When Co at the Σ5 (310)[001] symmetric tilt grain boundary in fcc Ir (substituting for Ir, 1.07 solute atoms per nm²) is calculated with DFT (PBEsol) (remark: the solute's site lies off the boundary plane; the functionals differ on the solute's moment), the magnetic moment at the Co solute site is 1.15 μ_B.